crystal, symmetry, system, method, remark, result
"cation–anion codoped Pca2₁ ZrO2 (Gd on 6.25% of cation sites, F on 3.12% of anion sites)", -, "stress-free, one quasi-random Zr30Gd2O62F2 cell, single domain, axis 1 the long one and 3 along the polarization as counted from fluorite", LDA, not checked against measurements, "piezoelectric strain coefficient d33 -3.4 pm/V; piezoelectric strain coefficient d31 -0.6 pm/V; piezoelectric strain coefficient d32 -2.6 pm/V; piezoelectric strain coefficient d15 -1.7 pm/V; piezoelectric strain coefficient d24 9.9 pm/V; d33,f (clamped film, along c) -4.55 pm/V"
Si substituting for Sc at the coincidence interface of Al3Sc(111) with O-terminated α-quartz SiO2(0001), -, "one solute atom per 0.87 nm², matched at 3:4 surface cells, rotated by 30°, SiO2 strained by 1.7% and 1.7%", r2SCAN, "this method missed its lab check; an idealized interface, with no sites tried inside the SiO2; the partner has distorted; a lower structure may exist; the conductor would break within itself first; the fracture surfaces are metastable; the bare oxygen-rich face may have a lower form", "effect of solute on work of separation, per solute atom, Rice-Wang (positive = cohesion-enhancing, negative = embrittling), Al3Sc-side fracture surface carrying the solute -0.21 eV; change in interfacial work of separation ΔW_sep per area, solute on the Al3Sc side after fracture -0.04 J/m2"
first transition state in the aqueous oxidation of the Si-Si bond of Si(SiH3)(PH2)(OH)-SiH3 (a cluster model of silicon with phosphorus) by HO2⁻, -, "3 further explicit waters, etchant at 1 mol/L, multistep oxidation; at this point: Si-O forms", B3LYP-D4/C-PCM, -, Si-Si bond distance (bond to the leaving group) 2.346 Å; imaginary frequency magnitude 68 cm⁻¹; Si-O distance (forming bond) 2.428 Å; angle of the bond being formed to the leaving-group bond 81 °
"TiO2/SiO2 superlattice (rutile phase, (100) stacking)", -, "5 and 1 cation planes in turn, stress-free, space group P2/m", r2SCAN+rVV10, not checked against measurements, oxygen character of the valence-band-edge states 0.99; Ti character of the CBM 0.93; O character of the CBM 0.06
"NF3 adsorbed on Ge(100)-(2×1), with one H on each dimer atom", -, "coverage 0.78 per nm², intact", ωB97M-V//r2SCAN+rVV10, "not checked against measurements; at best metastable, as a reacted form is lower in r2SCAN+rVV10", "energy of adsorption, negative when adsorption is favorable -0.19 eV"
unsupported (001) nanosheet comprising 6 cationic layers of t-Hf0.5Zr0.5O2 (P42/nmc), -, "indexed on a 3.6 × 3.6 × 5.2 Å cell, Hf and Zr in alternate planes, at -3% biaxial strain, bare", HSE06 on r2SCAN+rVV10 geometries, not checked against measurements; the k-mesh can miss a band edge, mean IE of the two faces 8.75 eV; electron affinity referenced to the mean vacuum level of the two surfaces 3.25 eV; computed energy band gap (counting any surface states) 5.50 eV
manganese substituted for titanium at the (011) twin boundary in C54-structured TiSi2, -, "one solute atom per 1.13 nm², with a the shortest axis and c the longest", PBEsol, not checked against measurements, "solute-induced change in the work of separation per solute atom in the Rice-Wang model, lowest-energy site on either fracture surface (negative = embrittling) -0.63 eV"
isolated Li adatom on an unsupported hBN monolayer, -, -, rev-vdW-DF2, not checked against measurements, uncharged-defect formation energy (μ_Li from bulk bcc Li) 1.39 eV
2H-WS2, P6_3/mmc, interstitial iron, HSE06, a lower state may be missing; less sure for a partly filled d or f shell; this method missed its lab check, donor level (+1/0) above Ev 1.35 eV; donor level (+1/0) below Ec 0.24 eV
α-cristobalite SiO2(101) with 4.9 single silanols per nm², -, "reaction O-Ta(NMe2)4* + H → O-Ta(NMe2)3* + HNMe2 (ligand's removal by a hydrogen atom; following O-H* + Ta(NMe2)5 → O-Ta(NMe2)4* + HNMe2; the grafted Ta is bonded to one O of the surface), 1.63 nm² cell", r2SCAN+rVV10, other bonds change too, ΔZPE of reaction (separated reactants → separated products) 0.28 eV
pristine Cu2O(111), -, "ordered monolayer of the thiol C4H10S (R-SH → RS* + H*, R = butyl, H* on a surface anion), 3.23 molecules per nm², 1 per cell", optB88-vdW on rev-vdW-DF2 geometries, this kind of calculation missed its lab check; such changes were mostly too negative; a non-stoichiometric surface may be more stable; includes a rearrangement of the surface, "work function shift ΔΦ on coating (vacuum-level step, excluding band bending) -1.35 eV"
isolated O⁰–Sr⁰ atom pair, -, "lowest electronic state found, head-on collision, by centre-of-mass energy", scalar-relativistic ωB97M-V, not checked against measurements, minimum approach distance at an energy of 1000 eV 0.4276 Å; minimum approach distance at an energy of 3000 eV 0.2774 Å
H interstitial in 1:3:6 (In:Ga:Zn) amorphous In-Ga-Zn oxide, -, "154-atom sample no. 5, Fermi level at the conduction band minimum, against ½H2", DD-PBE0, a learned potential made the glass; not checked against measurements; includes a lasting rearrangement of the glass, lowest formation energy over all sites for a hydroxyl next to two trapped electrons at charge -1 -0.08 eV
bare Mo(110), -, "reaction [C4H9S]* + Ru(EtCp)2 → EtCp* + [C4H9S]Ru(EtCp) (Ru(EtCp)2 = bis(ethylcyclopentadienyl)ruthenium) at a full inhibitor layer of butanethiol (bound by BuSH → C4H9S* + ½ H2; 5.9 per nm²), 1.54 nm² cell, gas at 10 Pa", transition-state theory on optB88-vdW//r2SCAN+rVV10, "not checked against measurements; a structure isn't fully relaxed; an inhibitor lifts off the surface, over an unknown barrier; from a constrained structure, not a true saddle; with estimated vibrations", base-10 logarithm of the unimolecular rate constant from the adsorbed state in s⁻¹ at 250 °C -71.9
melt-quenched amorphous InGaZnO4 (quench rate 270 K/ps), -, "Zn atom (bonded to 4 O; 3.60 Å from the defect) at interstitial H (charge -1; as a hydroxyl; nearest metals Zn at 2.4 Å, Zn at 2.5 Å, In at 2.7 Å, In at 2.8 Å and Ga at 3.2 Å)", r2SCAN, "such values missed their lab check; a learned potential made the glass; metals trap two of the electrons, and in HSE06 such forms are almost never as stable as charge +1", C_Q(⁶⁷Zn) -30.0 MHz; ηQ 0.30
wurtzite ZnO, -, (0001) film at +1% biaxial strain, LDA, not checked against measurements, thickness-mode electromechanical coupling coefficient kt² 9.5 %
beta-Si3N4, -, "nitrogen on the silicon site, net spin 1 μB at charge -2 and 0 μB at charge -3", HSE06, "the carrier changes its orbital on the way; from an extrapolated curve; such barriers missed their lab check, and real ones can be far lower", "hole capture barrier Eb (classical, CCD, initial charge state q = -3) 0.83 eV"
uptake of Cl⁻ and H⁺ by [PtCl(OH)5]²⁻ in water to form [PtCl2(OH)4]²⁻ with loss of H2O, -, -, PBE0-D3(BJ)/SMD//B3LYP-D4 with no outer waters and a literature proton hydration energy, "not checked against measurements, and ωB97M-V/SMD's mean absolute error on binding constants is 8.1 log units", log10(Keq) at T = 25 °C 16.8
antipolar orthorhombic (Pbca) ZrO2 with In on 12.5% of the cation sites and compensating vacancies on 3.12% of the O sites, -, "stress-free, one quasi-random Zr28In4O62 cell", LDA, not checked against measurements, "pseudocubic lattice parameter, shortest axis 5.015 Å; intermediate pseudocubic lattice constant 5.061 Å; longest pseudocubic lattice constant 5.201 Å"
reaction Si(CH3)(OC(CH3)(CHC(CH3)(O)))* → acac* + SiCH3* on Ir(111), -, acac: acetylacetonate, r2SCAN+rVV10//rev-vdW-DF2, not checked against measurements, "energy change of the surface reaction, each species adsorbed on its own 0.18 eV"
zinc-blende GaAs, F-43m, Cr on Ga's site, DD-RSH-CAM, this charge state isn't settled, "shortest Cr–As bond length, q = +1 2.47 Å; Cr off-site displacement, q = +1 0.14 Å; shortest Cr–As bond length, q = 0 2.46 Å; Cr off-site displacement, q = 0 0.05 Å; shortest Cr–As bond length, q = -1 2.48 Å; Cr off-site displacement, q = -1 0.02 Å"
magnesium adatom on graphene, -, unreacted with the surface, PBEsol, the same calculation in r2SCAN+rVV10 missed its lab check, energy released on adsorbing a free atom from vacuum (positive if exothermic) 0.06 eV
the reaction CH3CHCH* → CH2CHCH* + H* on Si-terminated IrSi(011) (axes b < a < c), -, -, harmonic transition-state theory on RPBE//rev-vdW-DF2, -, "base-10 logarithm of the forward reaction rate constant in s⁻¹ at 200 °C 3.8; base-10 logarithm of the forward reaction rate constant in s⁻¹ at 300 °C 5.5; base-10 logarithm of the forward reaction rate constant in s⁻¹ at 400 °C 6.7; log10 of the reverse rate constant in s⁻¹ at 300 °C, per site at unit coverages 4.6"
Ta2Si, I4/mcm, tantalum on the silicon site, r2SCAN + defect scattering theory, not checked against measurements; spin-orbit coupling would change it, "Tr(Δρ0)/(3c) (c → 0) 59.1 μΩ cm per at.%; Δρ0,a/c in the dilute limit 70.8 μΩ cm per at.%; dilute-limit defect resistivity per at.% for current along c 35.6 μΩ cm per at.%"
clean Cu(111), -, "RuO4 adsorbed on a full inhibitor layer of acetic acid (bound by AcOH → C2H3O2* + ½ H2; 6.7 per nm²), less one molecule per cell,, 1.48 nm² cell, gas at 10 Pa", transition-state theory on rev-vdW-DF2//r2SCAN+rVV10, "not checked against measurements; the inhibitors move aside, over an unknown barrier; with estimated vibrations", "log10 of the equilibrium site occupancy (fraction of sites) by the intact molecule at 250 °C, neglecting reactions 0.0"
the gas-phase dissociative electron attachment e⁻ + SH(OiPr) → S(OiPr)⁻ + H, -, -, PBE0-D3(BJ)//ωB97X-D3(BJ), not checked against measurements, 0 K thermochemical limit for the reaction 1.58 eV
wurtzite GaN alloyed with In at 41.7% of the cation sites, -, "stress-free, one quasi-random Ga28In20N48 cell", PBEsol, not checked against measurements, thickness-mode electromechanical coupling coefficient kt² 2.5 %
H interstitial at Si3N4/polar GaN interfaces, -, "5.4 Å into the GaN from interface 2, the N face, (000-1), of GaN against Si3N4, bonded to 1 Ga + 1 N at charge +1, bonded to 3 Ga at charge -1", HISS, one site in one model; the same calculation in HSE06 missed its lab check, "ε(+1/-1) − E_VBM, GaN 3.23 eV"
Zr2Si, I4/mcm, 0.2 at.% excess Si, PBEsol + transition-state theory with r2SCAN vibrations, the same calculation in r2SCAN missed its lab check on diffusion in compounds; a lower path may exist, "activation energy for net-transport (non-tracer) diffusion of Zr along the c axis at 300 °C 4.00 eV; base-10 logarithm of the net-transport diffusion coefficient of zirconium along [001], as distinct from its tracer value, in cm²/s at 100 °C -58.0; base-10 logarithm of the net-transport diffusion coefficient of zirconium along [001], as distinct from its tracer value, in cm²/s at 300 °C -39.2; base-10 logarithm of the net-transport diffusion coefficient of zirconium along [001], as distinct from its tracer value, in cm²/s at 400 °C -33.9"
MgO, Fm-3m, "Li on Mg's site, in its lowest form at each charge", DD-r2SCAN, the supercell may bias an open shell's anisotropy; not checked against measurements, "formation energy shift per percent of tensile biaxial (001) strain, q = +1, at EF = EV -43 meV/%; dE_f/dε for uniaxial stress ∥ [110] (ε > 0 in tension, q = +1, EF = E_VBM, min. over orientations) -20 meV/%; maximum strain derivative of the defect formation energy over orientations, uniaxial tension along [110], charge state +1, Fermi level at the VBM -20 meV/%"
polar o-phase (Pca21) HfO2 (001) film with 2 layers of metal ions and vacuum on both sides, -, "polar axis c, 1×2 cell, with 1 × (O²⁻ added on the positive face and O²⁻ taken off on the negative face) per 52 Å² cell, faces named by its polarization as cut", one-shot HSE06 on r2SCAN+rVV10 orbitals and geometries, not checked against measurements, E(parent bulk) − E(monoclinic P21/c bulk) 71.9 meV per cation
gas-phase dissociative electron attachment e⁻ + As(OMe)3 → As(OMe)2⁻ + OCH3, -, -, B2GP-PLYP-D3(BJ)//ωB97X-D3(BJ), not checked against measurements, 0 K thermochemical limit for the reaction 2.44 eV